Simulation summary

MoPt2Ag (1 1 0) (P4/mmm), 5.9 Å film
functional: DFT-r2SCAN
surface energy: 2.2 J/m²

BaSr2Sc2O6 (1 0 1) (I4/mmm), 4.0 Å film
functional: rigid-ion Morse (force field)
surface energy: 0.8 J/m²

Sc3CoAg2 (0 1 0) (Cmmm), 6.8 Å film
functional: DFT-HSE06
remark: doubtful: it includes the strain energy of another functional's geometry
surface energy: 1.4 J/m²

RhIn2 (1 0 1) (I4/mcm), 8.6 Å film
functional: DFT-PBEsol
remark: doubtful: the cells may differ in a second way, such as a distortion that only some of them made, so their differences needn't come from the stated change
surface energy: 1.1 J/m²

RbBaHgBi (1 1 0) (F-43m), 11.9 Å film
functional: MACE-MPA-0+D3(BJ) (machine-learned potential)
surface energy: 0.4 J/m²

TaNi3 (0001) (R-3m), 12.8 Å film
functional: SCAN+rVV10
remark: doubtful: it includes the strain energy of another functional's geometry
surface energy: 2.6 J/m²

Zr3In (10-10) (P63/mmc), 10.8 Å film
functional: DFT (LDA)
remark: doubtful: it includes the strain energy of another functional's geometry
surface energy: 1.9 J/m²

LaAg5Zn7 (1 0 0) (C2), 9.1 Å film
functional: DFT-r2SCAN
surface energy: 1.0 J/m²

Ta4Mo5 (I4/mmm), (110) surface, 13.6 Å film
functional: DFT-HSE06
remark: doubtful: it includes the strain energy of another functional's geometry
surface energy: 2.9 J/m²

IrPt4Ni5 (1 0 1) (P4/mmm), 10.6 Å film
functional: DFT-PBEsol
surface energy: 2.5 J/m²

La3Pt2In3 (10-10) (P-62m), 13.5 Å film
functional: PET-OMat-S (machine-learned potential)
surface energy: 0.9 J/m²

InSbSe2 (11-20) (R-3m), 6.2 Å film
functional: DFT-r2SCAN
surface energy: 0.4 J/m²

Mg2C3 (C2/m), (100) surface, 14.0 Å film
functional: mBEEF
surface energy: 1.7 J/m²

GaAl2BN4 (I-4), (100) surface, 10.6 Å film
functional: DFT-r2SCAN
remark: doubtful: a missing or small moment may come from starting with too little spin, or none
surface energy: 5.0 J/m²

ordered In0.25Al0.75P0.5Sb0.5 (11-20) (R3m), 10.5 Å film
functional: DFT-r2SCAN
surface energy: 0.6 J/m²

Na2ZrSe3 (0 1 0) (C2/m), 6.0 Å film
functional: DFT-PBEsol
surface energy: 0.9 J/m²